Computed values

Q: What does transition-state theory on HSE06-D3(BJ)//r²SCAN+rVV10 give for the reaction S-H* + WF6 → S-WF5* + HF (first ligand exchange) on zinc-blende ZnS(110) with 1 ML H2S relative to surface Zn, 1/3 ML of it dissociated into SH and H (lateral cell area of 1.22 nm²) (remark: r2SCAN+rVV10 missed its lab check on barriers; the reference surface relaxed to a lower form)?
A: The log₁₀ of the first-order rate constant for reaction from the adsorbed state, in s⁻¹, at 300 °C is 4.8 and the log₁₀ of the first-order rate constant for reaction from the adsorbed state, in s⁻¹, at 400 °C is 6.0.

Q: What does PBEsol give for As_i in zinc-blende BP (charge state +1) (remark: from a small supercell, whose images affect the defect strongly)?
A: The As self-force constant along the softest principal axis is 10.4 eV/Å², the intermediate principal value of the onsite force-constant tensor Φ_ii of the arsenic atom is 14.1 eV/Å² and the largest eigenvalue of the on-site force-constant matrix of As is 32.5 eV/Å².

Q: What does HSE06-D3(BJ) on r²SCAN+rVV10 geometries give for one H atom on free-standing graphene with a 55-77 Stone-Wales defect (at the saddle point for passage through the sheet) (remark: bonds of the sheet break open)?
A: The total magnetic moment μ_tot (spin contribution) is 1 μ_B.

Task: estimate the r²SCAN result for an ordered alloy with In on 1 of 16 Cu sites in Cu [Fm-3m] (neutral Cu15In cell of symmetry Im-3m, in tension along [110], other stresses relaxed).
Answer: volumetric strain at a tensile strain of 1% 0.3 %, volumetric strain at a tensile strain of 2.5% 0.6 %, volumetric strain at a tensile strain of 5% 1.1 %, volumetric strain at a tensile strain of 6.2% 1.2 %, volumetric strain at a tensile strain of 7.5% 1.2 % and volumetric strain at a tensile strain of 10% 1.0 %

Task: estimate the r²SCAN result for a Zn atom (bonded to 4 O; 3.45 Å from the defect) at an O vacancy (charge +2; the missing O was bonded to 4 Zn; nearest metals Zn at 2.2 Å, Zn at 2.2 Å, Zn at 2.3 Å, Zn at 2.6 Å and In at 2.9 Å) in amorphous InZnO_x (In/Zn = 1/5) (remark: not checked against measurements; a learned potential made the glass; without the cell's charged background, about 0.2 eV higher per unit of positive charge; with the core hole its sign may differ).
Answer: Zn 1s BE shift (initial state only) vs. mean Zn BE of the defect-free film -0.03 eV and initial-state Zn 1s core-level shift (CLS) from the same atom's binding energy in the pristine structure -0.25 eV

Task: estimate the r²SCAN+rVV10 on r²SCAN geometries result for sp²-bonded a-BN with one extra Sb atom (total charge +3, E_F halfway between the band edges, sample mean over cells with the metal at each cell's lowest-energy site) (remark: not checked against measurements; the glass is a bond-switching model; the glass settled further in some cells).
Answer: heat of solution relative to bulk Sb 4.23 eV and solution energy (atomic Sb reference) 1.44 eV

Q: What does PBE0-D3(BJ)//ωB97X-D3(BJ) give for the gas-phase dissociative ionization e⁻ + Mg(OH)(acac) → Mg(OH) + acac⁺ (rearranged) + 2 e⁻ (acac: acetylacetonato) (remark: not checked against measurements)?
A: The thermochemical threshold E_th(0 K) is 13.38 eV.

Q: What does r²SCAN give for a Ga atom (neighbours O at 1.84, 1.84 and 1.87 Å; nearest metal Ga at 3.02 Å; 2.84 Å from the defect) with the most spin in its sphere at an O vacancy holding one H (charge 0; as H on metal; the missing O was bonded to 2 Ga and 2 Zn; nearest metals Zn at 1.8 Å, Ga at 2.1 Å, Zn at 2.6 Å, Ga at 2.8 Å and Zn at 3.1 Å) in amorphous GaZnO_x (Ga/Zn = 1/1) (remark: a learned potential made the glass; it may ionize in a larger cell; this form is never the stable one in HSE06)?
A: The l = 0 component of the spin population in the atom's PAW augmentation sphere is 0.121 electrons, the atomic p spin population (PAW sphere) is 0.085 electrons and the n_d↑ − n_d↓ in the atom's PAW sphere is 0.002 electrons.

Task: estimate the HSE06 result for a Si dangling bond (backed by three Si, a centre of the Pb family) with added O near the interface of SiO2 on a Si(001) substrate (model #3) (depth in Si = 0.9 Å, relative to interface 1) (remark: one site in one model; a lower structure may be missing; the passivant also bonds to other atoms; includes a wider rearrangement of the stack; its rebonding leaves an atom further out short of a bond; this method missed its lab check).
Answer: thermodynamic charge-state transition energy (+1/0) from the top of the silicon valence band 0.31 eV

Task: estimate the DD-RSH-CAM result for Co_i in hafnon (HfSiO4) (remark: a lower state may be missing; not converged with the cell's size; less sure for a partly filled d or f shell; the carriers may be the host's own; a charge may not be stable; this method missed its lab check).
Answer: (4+/3+) level relative to the valence band maximum 0.88 eV and (4+/3+) level's depth below the conduction band minimum 8.01 eV

Q: What does r²SCAN+rVV10//rev-vdW-DF2 give for the reaction Hf(HN(CH3)2)(N(CH3)2)2(NH2)(Cp)* → Hf(N(CH3)2)2(NH2)(Cp)* + HN(CH3)2* on Hf/N-terminated HfN(100) (remark: this method puts whole depositions too far uphill)?
A: The reaction energy at infinite separation of the adsorbed species is -1.01 eV.

Task: estimate the r²SCAN result for a Ga atom (neighbours O at 1.84, 1.86, 1.87 and 1.94 Å; H at 1.89 Å; nearest metal In at 3.02 Å; 1.89 Å from the defect) at interstitial H (charge -1; as H on metal; nearest metals Ga at 1.9 Å, Ga at 2.0 Å, In at 2.0 Å, Zn at 2.6 Å and In at 3.3 Å) in amorphous oxide with a metal composition of In:Ga:Zn = 2:3:1 (remark: not checked against measurements; a learned potential made the glass; usually not the lowest form at this charge; without the cell's charged background, about 0.2 eV higher per unit of positive charge; with the core hole its sign may differ).
Answer: Ga 1s BE shift (initial state only) vs. mean Ga BE of the defect-free film 0.22 eV and initial-state Ga 1s core-level shift (CLS) from the same atom's binding energy in the pristine structure -0.08 eV